Simulation summary

compound & case & method & remark & result \\
\hline
pristine ZrN(100) & ordered monolayer of the amine C4H11N (R-NH2 → RNH2*, R = butyl), 4.77 molecules per nm², 1 per cell & BEEF-vdW on rev-vdW-DF2 geometries & this kind of calculation missed its lab check; such changes were mostly too negative; its size may be too small, as electrons can leak through the layer & work-function modification Δϕ due to the coating -0.62 eV \\
gas-phase dissociative electron attachment e⁻ + PtMe3(NH2) → PtMe3⁻ + NH2 & - & CCSD(T)//ωB97X-D3(BJ) & not checked against measurements & thermodynamic threshold (T = 0 K) 0.56 eV \\
clean MgO(100) & band of the symmetric N-C stretch of CH3 bonded to N (one mode per cell) at the reacting site after the step SiMe3(NMe2) → SiMe3* + NMe2*, 1.4 nm² cell & r2SCAN+rVV10 & not checked against measurements; the product may have lower forms & integrated IR absorption intensity per cell, polarised along the surface normal 7.6 km/mol \\
HfCp(NMe2)3 adsorbed on bare hexagonal La2O3(0001) & coverage 0.83 per nm², intact & r2SCAN+rVV10 & - & substrate deformation energy E_def,sub 0.62 eV; adsorbate deformation energy 1.85 eV; adsorbate-surface interaction energy E_int at the adsorbed geometry -4.66 eV; nonlocal dispersion contribution to the adsorption energy -1.07 eV \\